| formula | symmetry | system | functional | m_Pd at the TS [μ_B] | relaxation volume at the saddle point [Å^3] | minimum Pd-N distance at the transition state [Å] |
|---|---|---|---|---|---|---|
| Ti2N (dititanium nitride) | P42/mnm, no. 136 | vacancy-mediated migration of palladium, on Ti's site, paired with a vacancy of Ti | r²SCAN | 0 | -1.2 | 2.12 |